Computed values

Formula; Symmetry; Case; Method; Remark; Result; lab value
BiInSeS₂; No. 11; -; r2SCAN; -; volume 27.0 Å³ per atom; -
BaHBr; P4/nmm; -; r2SCAN; -; formation energy -1.67 eV per atom; -
K₂CuCl₄·2H₂O; No. 136; -; r2SCAN+rVV10; -; formation energy -1.40 eV per atom; formation enthalpy = -1.361 eV/atom
AgTe2; C2/m; -; r2SCAN+rVV10; -; "shear modulus 16 GPa; Young's modulus 43 GPa"; -
aluminum titanium tantalum oxide AlTiTaO₆; No. 102; (110)-oriented surface; r2SCAN; -; surface energy 0.93 J/m²; -
sodium platinum hydride Na₂PtH₆; No. 225; -; r2SCAN; -; "shear modulus 18 GPa; Young's modulus 44 GPa"; -
lithium beryllium iodide Li₂BeI₄; No. 82; (101)-oriented surface; r2SCAN+rVV10; -; surface energy 0.28 J/m²; -
hafnium tin oxide Hf₃SnO₈; No. 3; -; HSE06; -; theoretical band gap 5.52 eV; -
Th2Zn17-type Sm₂Fe₁₅Al₂; -; (10-10)-oriented surface; r2SCAN; -; surface energy 1.95 J/m²; -
Zn2(BO3)(OH); P21; -; r2SCAN+rVV10; -; "shear modulus 22 GPa; Young's modulus 55 GPa"; -
strontium thiocyanate; No. 15; -; derived from diffusion Monte Carlo on cohesion (with LDA's fixed nodes) and from the RPA on formation and cohesion (on r2SCAN's orbitals); -; shortfall of the RPA's cohesive energy 0.24 eV per atom; -
Ca-Ni compound CaNi₃; No. 166; (01-12)-oriented surface; r2SCAN; -; work function 3.49 eV; -
Zr2S3; C2/m; (131) surface; r2SCAN; -; work function 3.79 eV; -
thorium nickel carbide Th₂NiC; No. 63; -; r2SCAN; -; "density 11.02 g/cm³; energy above competing phases -17 meV/atom; cohesive energy 6.46 eV/atom; states at Fermi level 0.68 per eV per atom"; -
calcium molybdenum oxide Ca₂MoO₅; No. 5; -; r2SCAN; -; theoretical band gap 3.32 eV; -
Al₂AsP; No. 122; -; diffusion Monte Carlo on cohesion (with LDA's fixed nodes, against r2SCAN+rVV10); -; correction by diffusion Monte Carlo to the cohesive energy -0.16 eV per atom; -
manganese rhodium arsenide Mn₃RhAs₄; No. 10; -; r2SCAN; the crystal is unstable; energy to give off solid Mn 0.00 eV per Mn atom; -
Mn-Pd compound MnPd₅; No. 189; -; r2SCAN; -; bulk modulus 168 GPa; -
BaZnGe; P63/mmc; -; the RPA on formation and cohesion (on r2SCAN's orbitals); -; "cohesive energy by the RPA 2.83 eV per atom; formation energy by the RPA -0.572 eV per atom"; -
AuBe5-type HfNi₅; -; -; the RPA on formation and cohesion (on r2SCAN's orbitals); -; "cohesive energy by the RPA 4.90 eV per atom; formation energy by the RPA -0.292 eV per atom"; -
yttrium silicide Y₃Si; No. 62; (121)-oriented surface; r2SCAN; -; work function 2.81 eV; -
titanium tin oxide Ti₂Sn₃O₁₀; No. 4; -; HSE06; -; formation energy -2.27 eV per atom; -
CuC₄H₄O₄·H₂O; No. 31; -; r2SCAN+rVV10; -; "shear modulus 12 GPa; Young's modulus 31 GPa"; -
Hf5BN4; I4/m; -; r2SCAN; -; volume 12.0 Å³ per atom; -